HISS gives a dangling bond of Si3≡Si• type near the Si(001)/HfSiO4 interface (0.6 Å into the Si from interface 1, the upper (001) face of Si against HfSiO4, total charge 0, reaction: Si-H + HCl → Si-Cl + H2) (remark: one path at one site in one model; not checked against measurements) an energy of the initial state relative to the neutral passivated site alone and HCl in the gas of 0.94 eV, an energy of the transition state relative to the neutral passivated site alone and HCl in the gas of 1.46 eV, an energy of the final state relative to the neutral passivated site alone and HCl in the gas of 0.19 eV and a reaction energy from separated reactants to separated products of 0.04 eV.

HSE06 on r²SCAN geometries gives an O atom (bonded to 1 In and 3 Ga; to 1 In and 2 Ga without the defect; 2.59 Å from the defect) at an O vacancy with one H 3.9 Å away (charge -1; as H on metal; the missing O was bonded to 1 In and 2 Ga; the metals nearest to the vacant site are In at 1.4 Å, Ga at 1.7 Å, Zn at 2.2 Å, Ga at 2.8 Å and Zn at 3.6 Å) in a-In–Ga–Zn–O with cation ratio In:Ga:Zn = 1:2:1 (remark: such values missed their lab check; a learned potential made the glass; metals trap two of the electrons, and in HSE06 such forms are almost never as stable as charge +1; the sign means little, as η is near 1) a quadrupole coupling C_Q of ¹⁷O of 3.06 MHz.

LAK on r²SCAN geometries gives an In atom (bonded to 5 O; 3.73 Å from the defect) at interstitial H (charge +1; as a hydroxyl; nearest metals In at 2.5 Å, In at 2.6 Å, In at 2.6 Å, In at 2.7 Å and In at 3.2 Å) in a-In–Ga–Zn–O with cation ratio In:Ga:Zn = 10:1:1 (remark: such values missed their lab check, which had only other elements; a learned potential made the glass) a quadrupole coupling C_Q of ¹¹⁵In of 235 MHz.

LAK with a full core hole on r²SCAN geometries gives an O atom (of a hydroxyl; neighbours Ga at 1.87 Å (which has 4 O), In at 2.19 Å (5 O); H at 0.999 Å; 1.0 Å from the defect) at interstitial H (charge +1; as a hydroxyl; nearest metals Ga at 2.4 Å, In at 2.6 Å, Ga at 2.7 Å, Ga at 2.9 Å and Ga at 3.0 Å) in amorphous In-Ga oxide (In:Ga = 1:5) (remark: such values missed their lab check; a learned potential made the glass) a shift of the onset of the O K-edge absorption (relative to the same atom without the defect) of 1.30 eV and a shift of the centroid of the O K-edge absorption (relative to the same atom without the defect) of 0.81 eV.

HSE06 on r²SCAN geometries predicts that a Ga atom (with a share of the trapped electrons; neighbours O at 1.84, 1.94 and 2.02 Å; nearest metal In at 2.79 Å; 4.09 Å from the defect) at an O vacancy holding one H (charge -1; as H on metal; the missing O was bonded to 1 In and 2 Ga; nearest metals Ga at 1.7 Å, In at 2.0 Å, Ga at 3.0 Å, Ga at 3.5 Å and Ga at 3.5 Å) in In-Ga-O in the amorphous phase (In:Ga at. ratio 1:1) (remark: such values missed their lab check; a learned potential made the glass; it may ionize in a larger cell; metals trap two of the electrons, and in HSE06 such forms are almost never as stable as charge +1; includes a lasting rearrangement of the glass) has a quadrupole coupling C_Q of ⁷¹Ga of -23.5 MHz and a field-gradient asymmetry η of 0.84.

r²SCAN with semicore states predicts that a Zn atom (bonded to 4 O at 1.95 to 2.03 Å) in Ga-Zn-O in the amorphous phase (Ga:Zn at. ratio 1:1) (undefected host, quenched structure no. 7) (remark: such values missed their lab check; a learned potential made the glass) has a quadrupole coupling C_Q of ⁶⁷Zn of 10.0 MHz.

harmonic transition-state theory on RPBE//rev-vdW-DF2 predicts that the reaction Rh(acac)(CO)2* + O* → Rh(acac)(CO)* + CO2* on Rh(100) (acac: acetylacetonate) has a log10 of the forward rate constant in s⁻¹ (200 °C, per site at unit coverages) of -1.4, a log10 of the forward rate constant in s⁻¹ (300 °C, per site at unit coverages) of 1.3, a log10 of the forward rate constant in s⁻¹ (400 °C, per site at unit coverages) of 3.1 and a log10 of the backward rate constant in s⁻¹ (300 °C, per site at unit coverages) of 7.0.

PBE0-D3(BJ)//ωB97X-D3(BJ) gives the gas-phase dissociative electron attachment e⁻ + RhCp(NH3) → Rh(NH3)⁻ (as loosely held pieces) + Cp (remark: not checked against measurements) a thermochemical threshold energy at 0 K of 2.96 eV.

DFT-HSE06 predicts that a F_O-V_O pair in cubic O3Y2 (Ia-3) (charge 0, spin 1/2, about C1 symmetry, nucleus: O with 4 Y at 2.21 to 2.29 Å, 4.4 Å from the atom with the most spin) has an isotropic ¹⁷O hyperfine coupling a of -9.91 MHz, an axial ¹⁷O hyperfine coupling b (A∥ = a + 2b) of -2.75 MHz, a net spin on the atom (in its Voronoi cell) of 0.052 electrons, a net s spin on the atom (in its PAW sphere) of 0.001 electrons and a net p spin on the atom (in its PAW sphere) of 0.011 electrons.

r²SCAN ΔSCF predicts that a Zn atom (neighbours O at 1.89, 2.00, 2.23 and 2.30 Å; H at 1.74 Å; nearest metal In at 3.11 Å; 1.74 Å from the defect) at an O vacancy holding one H (charge +1; as H on metal; the missing O was bonded to 4 In and 1 Zn; nearest metals Zn at 2.1 Å, In at 2.3 Å, In at 2.3 Å, In at 2.5 Å and In at 2.7 Å) in amorphous In-Zn oxide (In:Zn = 2:1) (remark: not checked against measurements; a learned potential made the glass; without the cell's charged background, about 0.2 eV higher per unit of positive charge) has a core-level Zn 2p binding-energy shift (relative to its element's mean in the defect-free film) of 0.31 eV.

r²SCAN on r²SCAN+rVV10 geometries predicts that the reaction Sn-O + CH3OH → Sn-OCH3 + H-O of one molecule with one Sn-O bond in amorphous phase of SnO2 (mean from a sample of 3 typical bonds) (remark: the same calculation in r2SCAN+rVV10 missed its lab check on reaction energies; a learned potential made the glass; the search is unsure in glasses with a metal; many such bonds gave no path; at some sites the attacked bond doesn't fully break; at some sites it includes a lasting rearrangement of the glass) has a reaction energy (from the free gas and the empty glass, negative if favourable) of 3.41 eV.

LAK on r²SCAN geometries predicts that GaAs (F-43m) at a substitutional Hg doping level of 6.9×10²⁰ cm⁻³ (Ga-site dopant fraction x = 3.12%) (periodically repeated neutral dopants, lattice constants fixed at the undoped r2SCAN values, no SOC) (remark: the same calculation in HSE06 missed its lab check) has a theoretical change in the band gap on doping (between the host-like band edges) of -0.137 eV.

DFT-r2SCAN predicts that P-vacancy-assisted migration of P-site As in cubic GaP (path: the lowest for long-range travel, charge +1) (remark: not checked against measurements) has a migration barrier of 2.85 eV, a migration volume (positive if pressure raises the barrier) of 4.8 Å³, a slope of the migration barrier with tensile biaxial strain in the (001) plane (minimum over orientations) of -156 meV/%, a slope of the migration barrier with tensile biaxial strain in the (001) plane (maximum over orientations) of 211 meV/%, a slope of the migration barrier with tensile strain under uniaxial stress along [110] (minimum over orientations) of -110 meV/% and a slope of the migration barrier with tensile strain under uniaxial stress along [110] (maximum over orientations) of 135 meV/%.

CCSD(T)//ωB97X-D3(BJ) gives the gas-phase dissociative ionization e⁻ + SbCl2(NMe2) → SbCl2 + NMe2⁺ (rearranged) + 2 e⁻ (remark: not checked against measurements) a thermochemical threshold energy at 0 K of 8.21 eV.

HSE06 on r²SCAN geometries gives an O atom (bonded to 3 Ga; 3.64 Å from the defect) at an O vacancy (charge +2; the missing O was bonded to 3 Ga; nearest metals Ga at 2.1 Å, Ga at 2.1 Å, Ga at 2.2 Å, Ga at 3.1 Å and Ga at 3.1 Å) in Ga2O3 (amorphous) (remark: such values missed their lab check; a learned potential made the glass) a quadrupole coupling C_Q of ¹⁷O of 5.42 MHz.

DFT-r2SCAN gives a freestanding NW (wire axis ∥ [100], D = 2.04 nm) of tetragonal MoSi2 (I4/mmm) (wire stoichiometry Mo26Si52, 78 atoms in the 1D unit cell, temperature 300 K, axial current flow) (remark: not checked against measurements; magnetic here, unlike the bulk, perhaps spuriously; functionals differ widely on its moments; its moments gain little, and may vanish with more k-points) a ballistic conductance (Fermi level shifted by -0.2 eV) of 12.8 G₀, a ballistic conductance (Fermi level shifted by -0.1 eV) of 11.4 G₀, a ballistic conductance (Fermi level shifted by +0.1 eV) of 11.9 G₀ and a ballistic conductance (Fermi level shifted by +0.2 eV) of 13.2 G₀.

r²SCAN+rVV10 gives the etch step HF(g) → F (on 1 In) + H (on 1 As) (HF splitting its H-F bond, starting over In and As) on clean InAs(110) (1.57 nm² slab model) a change in the cell's outward dipole (at the transition state, from the surface before the step) of -0.10 e Å and a change in the cell's outward dipole (with the products adsorbed, from the surface before the step) of -0.20 e Å.

PBEsol on HSE06 geometries predicts that interstitial Mo in wurtzite GaN (P63mc) (charge +3, spin 3/2, about Cs symmetry) has a net spin on all the Ga atoms of 0.26 electrons, a net spin on all the Mo atoms of 1.92 electrons and a net spin on all the N atoms of 0.82 electrons.

rev-vdW-DF2 predicts that the reaction Si3H8* → SiH3SiH2SiH2* + H* on Si-terminated IrSi(011) (axes b < a < c) precovered with 7.6 Si per nm² (1.57 nm² cell) has a Si-H distance in the transition state (breaking bond) of 1.70 Å, a magnitude of the transition state's imaginary frequency (rigid slab) of 149 cm-1, a net Bader charge on the adsorbate in the transition state of -0.26 e and a zero-point correction to the forward barrier of -0.07 eV.

rev-vdW-DF2 predicts that Sn_2/ML-MoSe2 (ML = monolayer) (most stable configuration found, no reaction with the surface) (remark: the same calculation in r2SCAN+rVV10 missed its lab check; the program warned about an electronic state) has a binding energy per atom against free atoms (positive if bound) of 1.98 eV.

harmonic transition-state theory on rev-vdW-DF2 gives the reaction H2* → 2 H* on Ir(111) precovered with 7.8 Cl per nm² (1.03 nm² cell) (remark: this method missed its lab check on clean surfaces' barriers; the search may have missed a lower arrangement of the layer; no saddle was found on the path) a log10 of the forward rate constant in s⁻¹ (200 °C) of 11.7, a log10 of the forward rate constant in s⁻¹ (300 °C) of 12.1, a log10 of the forward rate constant in s⁻¹ (400 °C) of 12.3, a log10 of the backward rate constant in s⁻¹ (300 °C, per site at unit coverages) of 11.1 and a log10 of the reaction probability per collision from the gas (300 °C, if the layer doesn't block it) of -1.7.

HISS predicts that V_O with added N near the a-Al2O3/a-InGaZnO4 interface (at a depth of 0.6 Å in amorphous Al2O3 from interface 1) (remark: one site in one model; a metastable level in HSE06; the passivant doesn't stay bonded at the defect; includes a wider rearrangement of the stack; an unsure charge correction; its depth differs with its charge; the same calculation in HSE06 missed its lab check) has a transition level above valence band of amorphous InGaZnO4 (+5/+4) of 2.48 eV.

PBEsol on HSE06 geometries gives N_B in h-BN (P6_3/mmc) (at the measured lattice, charge +1, spin 1/2, about D3h symmetry, nucleus: B with 3 N at 1.44 to 1.45 Å, 4.41 Å from the atom with the most spin, mean of 6 alike) an isotropic ¹¹B hyperfine coupling a of 0.04 MHz, an axial ¹¹B hyperfine coupling b (A∥ = a + 2b) of 0.25 MHz, a quadrupole coupling eQVzz/h of ¹¹B of 3.45 MHz and a net spin on the atom (in its Voronoi cell) of 0.001 electrons.

DFT-r2SCAN predicts that a Si_Al-Zn_Al pair in 2H-AlN (minimum-energy configuration at every charge state) (remark: not checked against measurements) has a lowest principal value of the elastic dipole (positive if it expands the crystal) (charge 0) of -1.0 eV, a middle principal value of the elastic dipole (positive if it expands the crystal) (charge 0) of 0.3 eV and a highest principal value of the elastic dipole (positive if it expands the crystal) (charge 0) of 0.7 eV.